With ωB97M-V/C-PCM//B3LYP-D4, we obtain for the splitting of the silicon model compound Si(SiH<sub>3</sub>)<sub>3</sub>-SiH<sub>3</sub> at the Si-Si bond by the F⁻ anion in water (3 further explicit waters, etchant at 1 mol/L, direct path with no adduct) (remark: this method missed its lab check) an effective activation Gibbs energy at 25 °C (maximum rise above the lowest preceding minimum, reactants included) of 126.9 kJ/mol and a common logarithm of the transition-state theory (TST) rate per bond per second in 1 molar etchant at 25 °C of -9.4.
Calculations on Si–N bond cleavage in Si(CH<sub>2</sub>SiH<sub>3</sub>)(OH)<sub>2</sub>-NHSiH<sub>3</sub> (a cluster model of SiCN) by HF<sub>2</sub>⁻ in aqueous solution (3 further explicit waters, etchant at 1 mol/L, associative path) with LC-ωPBE-D3(BJ)/SMD//B3LYP-D4 (remark: this method missed its lab check; ωB97M-V's Si-N barriers are far below those from measured etch rates) yield an effective activation Gibbs energy at 25 °C (maximum rise above the lowest preceding minimum, reactants included) of 67.8 kJ/mol and a common logarithm of the transition-state theory (TST) rate per bond per second in 1 molar etchant at 25 °C of 0.9.
Calculations on the aqueous cleavage of the Si-O bond of SiF-O at a corner of the cage Si4O6, whose other corners bear H (a cluster model of SiO2) by HF (3 further explicit waters, etchant at 1 mol/L, an alternative to the lowest path found, associative path) with LC-ωPBE-D3(BJ)/SMD//B3LYP-D4 (remark: this method missed its lab check; rough, as a constrained structure stands in for a saddle) yield an effective activation Gibbs energy at 25 °C (maximum rise above the lowest preceding minimum, reactants included) of 41.7 kJ/mol.
Calculations on Si–N bond cleavage in Si(NH<sub>2</sub>)<sub>3</sub>-NHCH<sub>3</sub> (a cluster model of SiCN) by H<sub>3</sub>PO<sub>4</sub> in aqueous solution (3 further explicit waters, etchant at 1 mol/L, an alternative to the lowest path found, associative path) with ωB97M-V/SMD//B3LYP-D4 (remark: this method missed its lab check; ωB97M-V's Si-N barriers are far below those from measured etch rates) yield an effective activation Gibbs energy at 25 °C (maximum rise above the lowest preceding minimum, reactants included) of 49.2 kJ/mol.
Calculations on the aqueous cleavage of the Si-O bond of Si(OH)2-O in the ring Si(OH)2O(SiH2O)2 (a cluster model of strained SiO2) by F⁻ (3 further explicit waters, etchant at 1 mol/L, associative path) with PBE0-D3(BJ)/SMD//B3LYP-D4 (remark: this method missed its lab check) yield an effective activation Gibbs energy at 25 °C (maximum rise above the lowest preceding minimum, reactants included) of 46.2 kJ/mol and a common logarithm of the transition-state theory (TST) rate per bond per second in 1 molar etchant at 25 °C of 4.7.
With ωB97M-V/C-PCM//B3LYP-D4, we obtain for the aqueous cleavage of the Hf-O bond of Hf(OH)3-OAl(OH)2(H2O) (a cluster model of doped or mixed HfO2) by HF2⁻ (3 further explicit waters, etchant at 1 mol/L, an alternative to the lowest path found, a path on which the metal first binds the new group) (remark: this method missed its lab check; the metal has fewer neighbors than in many solids, so may react far more easily than its film; the metal may hold too few waters; ωB97M-V's barriers on metals are below measured ones; forms with a further bridge, which can be much lower, were left out) an effective activation Gibbs energy at 25 °C (maximum rise above the lowest preceding minimum, reactants included) of 72.4 kJ/mol.
Calculations on the aqueous cleavage of the Si-Ge bond of SiH2(GeH3)-GeH3 (a cluster model of SiGe) by HF2⁻ with NH4⁺ (3 further explicit waters, etchant at 1 mol/L, its parts already together, associative path) with ωB97M-V/C-PCM//B3LYP-D4 (remark: this method missed its lab check; rough, as its top isn't a saddle; ωB97M-V's barriers for Ge and SiGe are far above those from measured etch rates) yield an effective activation Gibbs energy at 25 °C (maximum rise above the lowest preceding minimum, reactants included) of 93.0 kJ/mol and a log10 of the pseudo-first-order Eyring rate constant per bond in s⁻¹ at 25 °C and 1 mol/L preassociated etchant of -3.5.
With ωB97M-V/C-PCM//B3LYP-D4, we obtain for the aqueous cleavage of the Si-O bond of Si(OSiH3)2(CH3)-OSiH3 (a cluster model of a low-k organosilicate) by water (helped by F⁻) (3 further explicit waters, etchant at 1 mol/L, an alternative to the lowest path found, direct path with no adduct) (remark: this method missed its lab check) an effective activation Gibbs energy at 25 °C (maximum rise above the lowest preceding minimum, reactants included) of 117.2 kJ/mol.
Calculations on the OH⁻-induced splitting of the Si–N bond of the water-solvated silicon nitride cluster Si(OH)3-NHSi(OH)3 (3 further explicit waters, etchant at 1 mol/L, associative path) with r2SCAN-D4/SMD//B3LYP-D4 (remark: this method missed its lab check; ωB97M-V's Si-N barriers are far below those from measured etch rates) yield an effective activation Gibbs energy at 25 °C (maximum rise above the lowest preceding minimum, reactants included) of 48.2 kJ/mol and a common logarithm of the transition-state theory (TST) rate per bond per second in 1 molar etchant at 25 °C of 4.3.
With ωB97M-V/SMD//B3LYP-D4, we obtain for the aqueous cleavage of the Si-N bond of Si(NH2)2F-N(SiH3)2 (a cluster model of silicon nitride) by water (3 further explicit waters, in pure water, an alternative to the lowest path found, associative path) (remark: this method missed its lab check; ωB97M-V's Si-N barriers are far below those from measured etch rates) an effective activation Gibbs energy at 25 °C (maximum rise above the lowest preceding minimum, reactants included) of 75.8 kJ/mol.
With PBE0-D3(BJ)/SMD//B3LYP-D4, we obtain for the aqueous cleavage of the Hf-O bond of Hf(OH)3-OSi(OH)3 (a cluster model of a silicate of Hf) by H3PO4 (3 further explicit waters, etchant at 1 mol/L, an alternative to the lowest path found, a path on which the metal first binds the new group) (remark: this method missed its lab check; the metal has fewer neighbors than in many solids, so may react far more easily than its film; the metal may hold too few waters; ωB97M-V's barriers on metals are below measured ones; forms with a further bridge, which can be much lower, were left out) an effective activation Gibbs energy at 25 °C (maximum rise above the lowest preceding minimum, reactants included) of 58.7 kJ/mol.
With r2SCAN-D4/SMD//B3LYP-D4, we obtain for the aqueous cleavage of the Si-Si bond of Si(SiH3)F2-SiH3 (a cluster model of silicon) by HF with acetic acid (3 further explicit waters, etchant at 1 mol/L, its parts already together, associative path) (remark: this method missed its lab check; rough, as its top isn't a saddle; B3LYP-D4 and ωB97M-V disagree, so the saddle may be misplaced) an effective activation Gibbs energy at 25 °C (maximum rise above the lowest preceding minimum, reactants included) of 69.9 kJ/mol and a log10 of the pseudo-first-order Eyring rate constant per bond in s⁻¹ at 25 °C and 1 mol/L preassociated etchant of 0.6.
With PBE0-D3(BJ)/SMD//B3LYP-D4, we obtain for Ge–H oxidation in Ge(SiH<sub>3</sub>)F<sub>2</sub>–H (SiGe model cluster) by HO<sub>2</sub>⁻(aq) (3 further explicit waters, etchant at 1 mol/L, an alternative to the lowest path found, multistep oxidation) (remark: this method missed its lab check; ωB97M-V's barriers for Ge and SiGe are far above those from measured etch rates) an effective activation Gibbs energy at 25 °C (maximum rise above the lowest preceding minimum, reactants included) of 107.6 kJ/mol.
With r2SCAN-D4/SMD//B3LYP-D4, we obtain for H<sub>2</sub>O<sub>2</sub>-mediated Ge–O bond scission in the GeO<sub>2</sub> model cluster Ge(OH)<sub>3</sub>-OGe(OH)<sub>3</sub> in water without cleavage of the etchant's O–O bond (3 further explicit waters, etchant at 1 mol/L, associative path) (remark: this method missed its lab check) an effective activation Gibbs energy at 25 °C (maximum rise above the lowest preceding minimum, reactants included) of 34.8 kJ/mol and a common logarithm of the transition-state theory (TST) rate per bond per second in 1 molar etchant at 25 °C of 6.7.
Calculations on the aqueous cleavage of the Ge-S bond of Ge(OH)3-SGeH3 (a cluster model of sulfur-passivated germanium) by HCl (3 further explicit waters, etchant at 1 mol/L, its parts already together, associative path) with r2SCAN-D4/SMD//B3LYP-D4 (remark: this method missed its lab check) yield an effective activation Gibbs energy at 25 °C (maximum rise above the lowest preceding minimum, reactants included) of 72.2 kJ/mol and a log10 of the pseudo-first-order Eyring rate constant per bond in s⁻¹ at 25 °C and 1 mol/L preassociated etchant of 0.2.
With PBE0-D3(BJ)/SMD//B3LYP-D4, we obtain for the splitting of the silicon model compound SiH<sub>2</sub>(SiH<sub>3</sub>)-SiH<sub>3</sub> at the Si-Si bond by the F⁻ anion in water (1 further explicit water, etchant at 1 mol/L, associative path) (remark: this method missed its lab check; rough, as its top isn't a saddle; with so few waters the separated reactants lie too high, so the etchant seems too reactive) an effective activation Gibbs energy at 25 °C (maximum rise above the lowest preceding minimum, reactants included) of 70.7 kJ/mol and a common logarithm of the transition-state theory (TST) rate per bond per second in 1 molar etchant at 25 °C of 0.4.
With r2SCAN-D4/SMD//B3LYP-D4, we obtain for aqueous H<sub>2</sub>O<sub>2</sub> oxidation of the Si-C bond in a Si(OSiH<sub>3</sub>)<sub>3</sub>-CH<sub>3</sub> cluster representing low-k SiCOH (3 further explicit waters, etchant at 1 mol/L, an alternative to the lowest path found, one-step oxidation) (remark: this method missed its lab check) an effective activation Gibbs energy at 25 °C (maximum rise above the lowest preceding minimum, reactants included) of 123.5 kJ/mol.
Calculations on the aqueous cleavage of the Si-Si bond of Si(SiH3)2(OH)-SiH3 (a cluster model of silicon) by HF2⁻ (4 further explicit waters, etchant at 1 mol/L, associative path) with ωB97M-V/C-PCM//B3LYP-D4 (remark: this method missed its lab check) yield an effective activation Gibbs energy at 25 °C (maximum rise above the lowest preceding minimum, reactants included) of 70.7 kJ/mol and a common logarithm of the transition-state theory (TST) rate per bond per second in 1 molar etchant at 25 °C of 0.4.
Calculations on the wet-etch step in which aqueous OH⁻ breaks the Ge-H bond of SiGe (modeled as the cluster GeH(SiH<sub>3</sub>)(OH)-H) (3 further explicit waters, etchant at 1 mol/L, an alternative to the lowest path found, associative path) with LC-ωPBE-D3(BJ)/SMD//B3LYP-D4 (remark: this method missed its lab check; ωB97M-V's barriers for Ge and SiGe are far above those from measured etch rates) yield an effective activation Gibbs energy at 25 °C (maximum rise above the lowest preceding minimum, reactants included) of 115.9 kJ/mol.
With r2SCAN-D4/SMD//B3LYP-D4, we obtain for the aqueous cleavage of the Si-O bond of Si(OH)F2-OSiH3 (a cluster model of SiO2) by F⁻ (2 further explicit waters, etchant at 1 mol/L, an alternative to the lowest path found, associative path) (remark: this method missed its lab check) an effective activation Gibbs energy at 25 °C (maximum rise above the lowest preceding minimum, reactants included) of 62.2 kJ/mol.
With LC-ωPBE-D3(BJ)/SMD//B3LYP-D4, we obtain for the aqueous cleavage of the Si-O bond of Si(OH)3-OSO2OH (a cluster model of SiO2 in sulfuric acid) by water (helped by H3PO4) (3 further explicit waters, etchant at 1 mol/L, associative path) (remark: this method missed its lab check) an effective activation Gibbs energy at 25 °C (maximum rise above the lowest preceding minimum, reactants included) of 43.0 kJ/mol and a common logarithm of the transition-state theory (TST) rate per bond per second in 1 molar etchant at 25 °C of 5.3.
Calculations on the aqueous cleavage of the Si-O bond of SiF3-OGe(OH)3 (a cluster model of SiGe's oxide) by water (helped by H3PO4) (3 further explicit waters, etchant at 1 mol/L, associative path) with ωB97M-V/SMD//B3LYP-D4 (remark: this method missed its lab check) yield an effective activation Gibbs energy at 25 °C (maximum rise above the lowest preceding minimum, reactants included) of 41.3 kJ/mol, a common logarithm of the transition-state theory (TST) rate per bond per second in 1 molar etchant at 25 °C of 5.6 and a log10 k<sub>Eyring</sub> (second order, per bond, k in L mol⁻¹ s⁻¹, dilute limit, 25 °C) of 5.6.
Calculations on the aqueous cleavage of the Ge-O bond of GeH(GeH3)2-OH (a cluster model of germanium) by HF (3 further explicit waters, etchant at 1 mol/L, an alternative to the lowest path found, direct path with no adduct) with PBE0-D3(BJ)/SMD//B3LYP-D4 (remark: this method missed its lab check) yield an effective activation Gibbs energy at 25 °C (maximum rise above the lowest preceding minimum, reactants included) of 67.8 kJ/mol.
With r2SCAN-D4/SMD//B3LYP-D4, we obtain for Ga–O bond cleavage in Ga(OH)<sub>2</sub>(H<sub>2</sub>O)-OGa(OH)<sub>2</sub>(H<sub>2</sub>O) (a cluster model of Ga<sub>2</sub>O<sub>3</sub>) by HF<sub>2</sub>⁻ in aqueous solution (3 further explicit waters, etchant at 1 mol/L, a path on which the metal first binds the new group) (remark: this method missed its lab check; rough, as its top isn't a saddle; the metal has fewer neighbors than in many solids, so may react far more easily than its film; the metal may hold too few waters; ωB97M-V's barriers on metals are below measured ones; forms with a further bridge, which can be much lower, were left out) an effective activation Gibbs energy at 25 °C (maximum rise above the lowest preceding minimum, reactants included) of 22.0 kJ/mol and a common logarithm of the transition-state theory (TST) rate per bond per second in 1 molar etchant at 25 °C of 8.9.
Calculations on the aqueous oxidation of the Si-H bond of Si-H at a corner of a ten-atom cage cut from silicon and capped with H, as on a (111) face (a cluster model of silicon) by HO2⁻ (3 further explicit waters, etchant at 1 mol/L, multistep oxidation) with r2SCAN-D4/SMD//B3LYP-D4 (remark: this method missed its lab check) yield an effective activation Gibbs energy at 25 °C (maximum rise above the lowest preceding minimum, reactants included) of 39.0 kJ/mol and a common logarithm of the transition-state theory (TST) rate per bond per second in 1 molar etchant at 25 °C of 6.0.
With ωB97M-V/C-PCM//B3LYP-D4, we obtain for the aqueous cleavage of the Si-N bond of Si(OH)3-N(CH3)2 (a cluster model of SiCN) by HF (3 further explicit waters, etchant at 1 mol/L, associative path) (remark: this method missed its lab check; ωB97M-V's Si-N barriers are far below those from measured etch rates) an effective activation Gibbs energy at 25 °C (maximum rise above the lowest preceding minimum, reactants included) of 17.6 kJ/mol and a common logarithm of the transition-state theory (TST) rate per bond per second in 1 molar etchant at 25 °C of 9.7.
Calculations on the solution-phase oxidation by HO<sub>2</sub>⁻ of the Si–Si linkage in Si(SiH<sub>3</sub>)<sub>2</sub>(OH)–SiH<sub>3</sub> (a cluster mimicking silicon, with water as solvent) (no further explicit waters, etchant at 1 mol/L, an alternative to the lowest path found, multistep oxidation) with LC-ωPBE-D3(BJ)/SMD//B3LYP-D4 (remark: this method missed its lab check; rough, as a constrained structure stands in for a saddle; with so few waters the separated reactants lie too high, so the etchant seems too reactive) yield an effective activation Gibbs energy at 25 °C (maximum rise above the lowest preceding minimum, reactants included) of 62.4 kJ/mol.
Calculations on the aqueous cleavage of the Ti-O bond of Ti(OH)3-OTi(OH)3 (a cluster model of TiO2) by HF2⁻ (3 further explicit waters, etchant at 1 mol/L, a path on which the metal first binds the new group) with r2SCAN-D4/SMD//B3LYP-D4 (remark: this method missed its lab check; the metal has fewer neighbors than in many solids, so may react far more easily than its film; the metal may hold too few waters; ωB97M-V's barriers on metals are below measured ones; forms with a further bridge, which can be much lower, were left out) yield an effective activation Gibbs energy at 25 °C (maximum rise above the lowest preceding minimum, reactants included) of 40.1 kJ/mol and a common logarithm of the transition-state theory (TST) rate per bond per second in 1 molar etchant at 25 °C of 5.8.
With PBE0-D3(BJ)/SMD//B3LYP-D4, we obtain for the aqueous GeF<sub>3</sub>-OSiH<sub>3</sub> + HCl reaction (Ge–O cleavage, SiGe oxide cluster model) (3 further explicit waters, etchant at 1 mol/L, its parts already together, associative path) (remark: this method missed its lab check) an effective activation Gibbs energy at 25 °C (maximum rise above the lowest preceding minimum, reactants included) of 34.3 kJ/mol and a log10 of the pseudo-first-order Eyring rate constant per bond in s⁻¹ at 25 °C and 1 mol/L preassociated etchant of 6.8.
Calculations on the aqueous cleavage of the In-P bond of In(OH)2(H2O)-PH2 (a cluster model of InP) by HF (no further explicit waters, etchant at 1 mol/L, an alternative to the lowest path found, a path on which the metal first binds the new group) with ωB97M-V/C-PCM//B3LYP-D4 (remark: this method missed its lab check; the metal has fewer neighbors than in many solids, so may react far more easily than its film; the metal may hold too few waters; ωB97M-V's barriers on metals are below measured ones) yield an effective activation Gibbs energy at 25 °C (maximum rise above the lowest preceding minimum, reactants included) of 107.6 kJ/mol.
Calculations on the aqueous cleavage of the Si-O bond of Si(OH)F2-OH by HF (3 further explicit waters, etchant at 1 mol/L, associative path) with LC-ωPBE-D3(BJ)/SMD//B3LYP-D4 (remark: this method missed its lab check) yield an effective activation Gibbs energy at 25 °C (maximum rise above the lowest preceding minimum, reactants included) of 34.7 kJ/mol and a common logarithm of the transition-state theory (TST) rate per bond per second in 1 molar etchant at 25 °C of 6.7.
With PBE0-D3(BJ)/SMD//B3LYP-D4, we obtain for the aqueous reaction of water with the SiO<sub>2</sub> model cluster Si(OH)<sub>3</sub>-OSi(OH)<sub>3</sub> that breaks the Si–O bond (1 further explicit water, in pure water, associative path) (remark: this method missed its lab check) an effective activation Gibbs energy at 25 °C (maximum rise above the lowest preceding minimum, reactants included) of 106.3 kJ/mol and a log10 of the reaction rate per bond in 1/s from the Eyring equation for pure water at 25 °C of -5.8.